an AgCuTh₂N₂Te₂(001) slab (P4̄m2) was studied in DFT-r2SCAN, where its valence band maximum below the vacuum level equals 4.80 eV.